First-principles data

[PET-MAD-S 1.6 (machine-learned potential)] In2GaP2As (P3m1): elastic constant C44 = 28.83 GPa, ν_VRH = 0.280, HV (empirical estimate) = 4.956 GPa, longitudinal wave velocity of the polycrystalline aggregate = 4.696 km s⁻¹, shear sound speed (polycrystalline) = 2.596 km s⁻¹, elastic Debye temperature θD = 295.3 K